First-principles data

We ran r2SCAN+D3(BJ)-ATM on the Ba₂AuCu(110) surface in Amm2 (slab thickness = 9.7 Å) and found that its work function Φ is 2.36 eV.
When the TaPt₈(001) surface in I4/mmm (slab thickness = 3.9 Å) is calculated with DFT (LDA), the work function Φ is 5.81 eV.
We ran hybrid DFT (HSE06) on the (10-10) surface of Ti6ZnTe2 in P-62m (18.3 Å film) and found that its work function Φ is 3.65 eV.
We ran WC on the CoPd(10-10) surface in P-3m1 (slab thickness = 4.6 Å) and found that its work function Φ is 4.85 eV.
We ran DFT (r2SCAN) on a film with its surfaces parallel to the (010) planes of Sr₄RhAg (approximately 14 Å thick, indexed in the ordered unit cell, with Ba on the outermost Sr sites) and found that its work function Φ is 2.41 eV.
When a film with its surfaces parallel to the (101) planes of Ca₂LaAu₂ (approximately 8 Å thick, indexed in the ordered unit cell, with Ba on the outermost Ca sites) is calculated with HSE12s (remark: doubtful: this k-mesh is coarse for a metal), the work function Φ is 2.53 eV.
We ran HISS+SOC on a film with its surfaces parallel to the (11-20) planes of YScAu₂Ga₂ (thickness ≈ 9 Å, Cu substituted for the outermost Au) and found that its work function Φ is 4.16 eV.
When a film with its surfaces parallel to the (010) planes of Ca₂Ga₃Al (around 9 Å in thickness, indices relative to the ordered structure's axes) is calculated with DFT (r2SCAN), the work function Φ is 3.74 eV.
We ran hybrid DFT (HSE06) on the Sr₃Au₂In₇(100) surface in C2/m (slab thickness = 5.0 Å) and found that its work function Φ is 3.51 eV.
When the Fe₂Co₃Pd₃(11-20) surface in P3m1 (slab thickness = 4.0 Å) is calculated with DFT (PBEsol), the work function Φ is 4.60 eV.
We ran DFT (r2SCAN) on the ZrCu₃(0001) surface in P6₃/mmc (slab thickness = 6.3 Å) and found that its work function Φ is 4.21 eV.
When a (001) film of LaIrGe (about 10 Å thick (on the ordered crystal's own axes)) is calculated with MS1, the work function Φ is 3.46 eV.